cubic CaCu4In in F-43m, cubic, +1.5% uniaxial strain along [001]
functional: BLYP
lowest ω_opt(Γ) (< 0 if imaginary): 90.96 cm⁻¹

MnAlSi in I4mm
functional: BEEF-vdW
bulk modulus K: 174 GPa

trigonal ordered Cd0.75Zn0.25S0.75Te0.25 in P3m1, trigonal, +1.5% biaxial strain in the (0001) plane
functional: Stillinger-Weber (force field)
remark: without LO-TO splitting
ω_max(Γ): 442 cm⁻¹

trigonal In3GaAl2N6 in P3m1, trigonal
functional: hybrid DFT (HSE06)
calculated minimum direct band gap: 1.611 eV

rhombohedral ordered Sn0.4Si0.6 in R-3m, rhombohedral
functional: DFT (LDA)
DOS within ~0.2 eV of E_F: 0.031 states/eV per atom

monoclinic Ir2SbAsSe2 in P21, monoclinic, -0.75% uniaxial strain along [001]
functional: DFT (r2SCAN)
static relative permittivity: 19.8

monoclinic CsRbTlInO4 in P2/m, monoclinic
functional: DFT (r2SCAN)
D_calc: 7.392 g/cm3
mean nearest-neighbor separation: 2.422 Å
unit cell dimension a: 5.967 Å
length of lattice vector b: 3.450 Å
c-axis length: 6.853 Å
interaxial angle β in the conventional cell: 106.7 degrees

h-boron nitride in P63/mmc, hexagonal, +4.5% shear strain between [0001] and [1-100]
functional: GFN1-xTB (tight binding)
calculated energy gap: 3.94 eV
lab value: unstrained BN (hexagonal, P63/mmc): band gap 5.97 eV (bulk)

hexagonal TbCu2Al3 in P6/mmm, hexagonal
functional: hybrid DFT (HSE06)
net magnetization: 1.04 Bohr magnetons per atom

tetragonal ordered Mg0.5Zn0.5S in P-4m2, tetragonal, +2% biaxial strain in the (001) plane, other dimensions held
functional: DFT (PBEsol)
remark: without LO-TO splitting
ω_max(Γ): 328 cm⁻¹

trigonal Sn2PtS3Se3 in P3m1, trigonal, +1.2% uniaxial strain along [0001]
functional: rVV10
E_strain: 0.232 meV per atom
uniaxial stress (tension positive): 0.283 GPa

cubic CoAlSb in F-43m, cubic
functional: DFT (PBEsol)
DOS within ~0.2 eV of E_F: 0.468 states/eV per atom
⟨v_F⟩: 6.231 10⁵ m/s
polycrystalline shear modulus in the Voigt-Reuss-Hill approximation: 60.83 GPa
Hill-averaged Young's modulus: 158.3 GPa
elastic stiffness c11: 212.8 GPa
elastic stiffness c12: 92.75 GPa

VRuNi in P-6m2
functional: HISS
Debye characteristic temperature from elastic data: 458.4 K

tetragonal ZrPd2Si2 in I4/mmm, tetragonal
functional: PET-OMAD-S (machine-learned potential)
mean atomic volume: 15.5 Å³/atom

YHSSe in P21/m
functional: MACE-MPA-0 (machine-learned potential)
highest phonon frequency at q = 0 for the cell used in the calculation: 2542 cm⁻¹

monoclinic ordered SrPdSb0.5As0.5 in C2/m, monoclinic
functional: r²SCAN+rVV10
formation energy: -1.03 eV per atom

orthorhombic NbCr2C2N in Amm2, orthorhombic
functional: hybrid DFT (HSE06)
DOS within ~0.2 eV of E_F: 0.157 states/eV per atom

monoclinic ordered Mg0.5Cd0.25Zn0.25Se in Cm, monoclinic, +1.6% biaxial strain in the (001) plane, other dimensions held
functional: DFT (r2SCAN)
calculated minimum direct band gap: 2.075 eV

orthorhombic Ba4Pt2ZnCuSb4 in Imm2, orthorhombic, -1% uniaxial strain along [001]
functional: DFT (r2SCAN)
maximum first-shell Sb–neighbour separation r_max: 2.710 Å
average transverse strain: 0.300 %

trigonal ordered In0.75Al0.25As0.5Sb0.5 in P3m1, trigonal, at 6 GPa
functional: DFT (r2SCAN)
remark: doubtful: the gap is so narrow that the bands may be crossed or inverted
calculated minimum direct band gap: 0.095 eV

PtAu2Zn in P4/mmm
functional: DFT (r2SCAN)
DOS within ~0.2 eV of E_F: 0.158 states/eV per atom
⟨v_F⟩: 8.458 10⁵ m/s
unscreened plasma energy averaged over polarisation directions: 5.023 eV
intraband plasma energy for polarisation parallel to the basal plane: 5.556 eV
bare c-axis plasma frequency ω_p,c: 3.732 eV
orientation-averaged ρλ product: 19.12 10⁻¹⁶ Ω m²

Cd4HgSeTe4 in I-4
functional: hybrid DFT (HSE06)
formation energy: -0.56 eV per atom

KAg2PSe4 in I-42m, on the lattice of KAg2PS4
functional: DFT (PBEsol)
calculated minimum direct band gap: 0.758 eV

rhombohedral ordered W0.5Mo0.5TiC2 in R3m, rhombohedral
functional: MACE-MPA-0 (machine-learned potential)
formation energy: -0.41 eV per atom

trigonal CGe5Si2 in P3m1, trigonal
functional: PET-OMat-S (machine-learned potential)
mean atomic volume: 20.0 Å³/atom

LaTlOSe2 in Aem2
functional: DFT (r2SCAN)
remark: without LO-TO splitting
ω_max(Γ): 436 cm⁻¹

monoclinic ordered AgInSe1.5S0.5 in Pm, monoclinic, -1% uniaxial strain along [010]
functional: OFR2
mean atomic volume: 26.7 Å³/atom

Al2InGa2As5 in Cm, +1.2% biaxial strain in the (010) plane
functional: hybrid DFT (HSE06)
lowest ω_opt(Γ) (< 0 if imaginary): 58.56 cm⁻¹

Ag2Zn in I4/mmm, +1.2% biaxial strain in the (100) plane
functional: DFT (PBEsol)
calculated energy gap: 0.00 eV

trigonal Bi3Sb2Se in P-3m1, trigonal, on the lattice of Bi3Sb2Te
functional: SCAN
DOS within ~0.2 eV of E_F: 0.624 states/eV per atom

Zr2InN in R-3m
functional: DFT (r2SCAN)
mean atomic volume: 17.5 Å³/atom

monoclinic ordered Cs0.5Rb0.5InCl3 in Cm, monoclinic
functional: DFT (r2SCAN)
bulk modulus K: 8 GPa